{"compound": "CaCoO3", "space_group": "P-1, no. 2", "method": "r2SCAN+U", "bulk over shear modulus": 1.87, "longitudinal sound speed [km/s]": 5.71, "transverse sound speed [km/s]": 3.19, "mean sound speed [km/s]": 3.55, "Debye temperature [K]": 471, "minimum lattice thermal conductivity [W/(m K)]": 1.3}